Calculated properties

1. sapphire (Al2O3), Al-site Zn paired with H at an interstitial site (Zn_Al–H_i), total magnetic moment 2 μB for q = +2 and 1 μB for q = +1: DFT-HSE06 (remark: it has rearranged away from the named sites; one vibration describes it poorly; from an extrapolated curve; such barriers missed their lab check, and real ones can be far lower) Marcus barrier for valence-band hole capture by the +1 charge state 0.16 eV
2. W(CO)6 adsorbed on bare Ti(0001), coverage 0.84 per nm², intact: r²SCAN+rVV10 (remark: may include a change of the slab's magnetic state; the slab's magnetism is unchecked; the slab's magnetism is probably much exaggerated) adsorption-induced work function change 0.78 eV, magnitude of the net Hirshfeld spin moment on the adsorbate 0.03 μB
3. amorphous InGaZnO_x (In/Ga/Zn molar ratio 4/2/3), In atom (bonded to 4 O; to 5 O without the defect; 2.38 Å from the defect) at an O vacancy with one H 3.5 Å away (charge -1; as H on metal; the missing O was bonded to 3 In and 1 Zn; the metals nearest to the vacant site are In at 1.9 Å, In at 2.2 Å, In at 2.2 Å, In at 2.4 Å and Zn at 2.9 Å): HSE06 on r²SCAN geometries (remark: such values missed their lab check, which had only other elements; a learned potential made the glass; it may ionize in a larger cell; metals trap two of the electrons, and in HSE06 such forms are almost never as stable as charge +1) ¹¹⁵In quadrupolar coupling constant C_Q 177 MHz
4. Sc-N bond-breaking step in wet etching of ScN (modeled by the Sc(OH)F(H2O)-NHSc(OH)2(H2O) cluster) by liquid water, hydrolyzed in pure water, 3 more waters included explicitly: B3LYP-D4/C-PCM (remark: this method missed its lab check; the metal has fewer neighbors than in many solids, so may react far more easily than its film; the metal may hold too few waters; ωB97M-V's barriers on metals are below measured ones; forms with a further bridge, which can be much lower, were left out) increase in Gibbs energy at 25 °C across the pair of points setting the barrier in ωB97M-V 54.1 kJ/mol
5. a layer of atomic F on the Al/Co-terminated CoAl(110) surface, 4.4 F atoms/nm²: BEEF-vdW on rescaled rev-vdW-DF2 geometries (remark: the same calculation in rev-vdW-DF2 missed its lab check on pure metals) mean adsorption energy per F atom, F taken from gaseous HF minus ½ H2, negative if exothermic -1.06 eV
6. gallium in place of an tungsten atom in amorphous W36Si14N50, avg. over sites: RPBE on r²SCAN geometries (remark: not checked against measurements; a learned potential made the glass; only 1 site gave a value; sites were chosen for an easy hop of the host's atom) impurity–vacancy binding energy with a neighboring V_W (positive values mean attraction) 0.78 eV
7. Sr-doped, O-deficient Pca2_1 Hf0.5Zr0.5O2 with Sr on 3.12% of cation sites and O vacancies on 1.56% (charge-compensating) plus 1.56% (uncompensated) of the O sites, zero external stress, single Zr16Hf15SrO62 SQS cell, concerted ferroelectric switching by O migration across the cation layers via Pbcm: HSE06 on r²SCAN+rVV10 geometries (remark: not checked against measurements) activation barrier for ferroelectric switching 172.2 meV per formula unit
8. the reaction Ru(acac)2(CO)2* → Ru(acac)2(CO)* + CO* on Ru(10-15) precovered with 4.1 CH3 per nm², 1.69 nm² cell, acac: acetylacetonate: rev-vdW-DF2 Ru-C bond length in the transition state (breaking bond) 2.52 Å, imaginary frequency of the transition state (magnitude, rigid slab) 36 1/cm, net adsorbate charge at the transition state from Bader analysis -0.92 e, zero-point energy contribution to the forward activation barrier 0.03 eV
9. 2H-WSe2 (P63/mmc) with a substitutional Br_Se density of 3.2×10²⁰ cm⁻³ (1% of the Se sublattice), non-SOC calculation, bulk layered phase, ordered array of charge-neutral dopants, undoped lattice constants from r2SCAN+rVV10: LAK on r²SCAN+rVV10 geometries (remark: the same calculation in HSE06 missed its lab check) theoretical change in the gap between the host-like VBM and CBM on doping -0.036 eV
10. C (Fd-3m), Nb on C's site, net spin 1 μB at charge 0 and 2 μB at charge -1: HISS total mass-weighted distortion ΔQ (0/-1) 0.27 amu^½ Å, maximum displacement of any atom between the q = 0 and q = -1 geometries 0.02 Å
11. amorphous In-Ga-Zn oxide (In:Ga:Zn = 4:1:1), O atom (bonded to 1 In, 1 Ga and 1 Zn; to 1 In, 1 Ga and 2 Zn without the defect; 3.44 Å from the defect) at interstitial H (charge -1; as H on metal; nearest metals Zn at 1.6 Å, In at 2.4 Å, Ga at 2.9 Å, In at 3.0 Å and In at 3.0 Å): DFT-r2SCAN (remark: not checked against measurements; a learned potential made the glass; usually not the lowest form at this charge; without the cell's charged background, about 0.2 eV higher per unit of positive charge; with the core hole its sign may differ) initial-state O 1s core-level binding energy shift relative to the O average in the defect-free film -0.12 eV, initial-state oxygen 1s core-electron binding energy minus that of the same atom without the defect -0.11 eV
12. Si–N bond cleavage in Si(NHSiH3)(OH)2-NHSiH3 (a silicon nitride cluster model) by HF2⁻ with NH4⁺ in aqueous solution, associative alternative to the most favorable pathway found, 1 M etchant as a preformed complex, 3 added explicit waters: LC-ωPBE-D3(BJ)/SMD//B3LYP-D4 (remark: this method missed its lab check; ωB97M-V's Si-N barriers are far below those from measured etch rates) activation free energy at 25 °C (largest rise from the reactants or any earlier minimum) 50.6 kJ/mol
13. bare Cu(111), one impact of a neutral 50 eV Ar atom, incident at 30° from the normal, on a line that passes 0.44 Å from Cu at the top and 1.77 Å from Cu at the top, slab at 0 K: DFT-r2SCAN (remark: not checked against measurements; one trajectory, not a mean) ΔE from the pre-impact slab and free projectile to the relaxed slab and everything that left it, at rest 1.82 eV
14. hydroxylated anatase TiO2(001), with 4.7 terminal OH per nm², reaction O-H* + O-Ti(NEt2)3* → (O)2Ti(NEt2)2* + HNEt2 (later ligand exchange; following O-H* + Ti(NEt2)4 → O-Ti(NEt2)3* + HNEt2; the grafted Ti is bonded to one O of the surface), 1.28 nm² cell: RPBE//r²SCAN+rVV10 (remark: not checked against measurements; may be largely strain) energy of reaction to the separated products -0.90 eV, ΔE(ads. products), pre-desorption reaction energy 0.21 eV, energy of desorption of the gaseous product -1.11 eV
15. pristine palladium (111) substrate, Si atom (in SiH; bonded to H, and to 3 Pd of the surface; one of 2 alike) of reacted Si2H6 (split into 2 × SiH (on Pd) and 4 × H (on Pd)), areal coverage of 0.95 per square nanometer: PBEsol ΔSCF on r²SCAN+rVV10 geometries (remark: not checked against measurements; other products may be lower) Si 2p3/2 binding energy shift with respect to Si bound to 3 H and another Si in gaseous Si2H6 (adsorbate-free surface's work function added) -1.54 eV
16. theta-TaN (P-6m2), C migration by the vacancy mechanism, path: the lowest for long-range travel within one plane, on N's site, paired with a vacancy of N: RPBE (remark: a rival form or path lies close; a doubtful electronic state; not checked against measurements) lowest eigenvalue of the saddle-point elastic dipole tensor relative to the orientation-averaged ground state (positive for lattice expansion) -5.2 eV, middle principal value of the elastic dipole difference between the transition state and the orientational average of the ground state, positive for expansion 3.8 eV, maximum eigenvalue of the elastic dipole difference P_saddle − ⟨Pgs⟩, with ⟨ ⟩ the average over orientations (positive = expansive) 14.7 eV
17. gaseous ZrCpF2, name: (cyclopentadienyl)difluorozirconium: G0W0@ωB97X-D3(BJ)//ωB97X-D3(BJ) (remark: not checked against measurements) BE of occupied level 1 (levels counted from the highest, degeneracies grouped) 6.8 eV, BE of occupied level 2 (levels counted from the highest, degeneracies grouped) 9.6 eV, BE of occupied level 3 (levels counted from the highest, degeneracies grouped) 9.8 eV, BE of occupied level 4 (levels counted from the highest, degeneracies grouped) 13.7 eV, BE of occupied level 5 (levels counted from the highest, degeneracies grouped) 13.8 eV, BE of occupied level 6 (levels counted from the highest, degeneracies grouped) 13.8 eV
18. aminated monoclinic HfO2(001) covered with bridging NH2 (3.8 per nm²) and bridging OH (3.8 per nm²), band of the O-H stretch of hydrogen-bonded OH bonded to two Hf (one mode per cell) at the reacting site before the step N-H* + SiMe3(NMe2) → N-SiMe3* + HNMe2, 1.1 nm² supercell: r²SCAN+rVV10 (remark: such values missed their lab check in r2SCAN+rVV10; rough for a hydrogen-bonded group) anharmonicity-corrected wavenumber (Morse model) 2759 1/cm
19. zinc-blende GaAs (F-43m), As-site N paired with H at an interstitial site (N_As–H_i), μ_tot(q = 0) = 1 μB, μ_tot(q = -1) = 0 μB, q = -1 in a metastable atomic configuration: DFT-r2SCAN (remark: one charge would lose its carrier to a band; such barriers missed their lab check, and real ones can be far lower) classical barrier to electron trapping by the defect in charge state 0, from configuration-coordinate curves 0.16 eV, Marcus barrier for electron capture in charge state 0 0.15 eV, Marcus barrier for valence-band hole capture by the -1 charge state 0.76 eV
20. gas-phase MoBr4···SiH(CH3)3 adduct formed prior to ligand exchange to MoHBr3 and SiBr(CH3)3, 2S+1 = 3: ωB97X-D3(BJ) scissile Mo–Br bond distance 2.39 Å, Mayer bond order of the Mo–Br bond broken in the reaction 1.11, scissile Si–H bond distance 1.51 Å, Mayer bond order of the Si–H bond broken in the reaction 0.59, separation of the molybdenum and hydrogen atoms between which the reaction forms a bond 1.88 Å, molybdenum-hydrogen bond order from Mayer analysis for the bond that the reaction forms 0.27
21. SiHCl2 adsorbed on Si-terminated PtSi(011) (axes b < a < c) precovered with 4.4 PF3 per nm², 1.58 nm² surface supercell: RPBE//rev-vdW-DF2 (remark: the same calculation in rev-vdW-DF2 missed its lab check on clean surfaces; the surface itself rearranges; the layer rearranges into a higher form than its reference, and a lower one may exist; an adsorbed state may be short-lived; the layer has a lower arrangement that the search missed; the search may have missed a lower arrangement of the layer) formation energy taking HCl(g), SiH4(g) and H2(g) as reference states -0.59 eV, change in adsorbate binding energy from the clean surface (positive = weakened, negative = strengthened) 1.33 eV
22. α-quartz SiO2 (P3221), Si-site Al paired with Si-site C (Al_Si–C_Si), global-minimum configuration found for each charge state: DFT-HSE06 (remark: not checked against measurements) relaxation volume at charge +1, Fermi level at the top of the valence band -3.2 Å^3, ΔV_rel (q = +1, EF = EC) 13.7 Å^3
23. a-InGaZnO4 cooled at a rate of 3 × 10¹² K/s, Zn atom (bonded to 5 O; to 4 O without the defect; 3.99 Å from the defect) at interstitial H (charge +1; as a hydroxyl; nearest metals Ga at 2.3 Å, Ga at 2.6 Å, In at 2.8 Å, Zn at 2.9 Å and In at 3.0 Å): LAK on r²SCAN geometries (remark: such values missed their lab check; a learned potential made the glass; includes a lasting rearrangement of the glass) ⁶⁷Zn C_Q -16.6 MHz
24. NiN adsorbed on the Al-terminated Ni2Al3(10-11) surface: rev-vdW-DF2 net QTAIM charge on the adsorbate -2.51 e, work function change upon adsorption at one adsorbate per 1.21 nm² 0.06 eV, highest harmonic vibrational frequency of the adsorbate 692 1/cm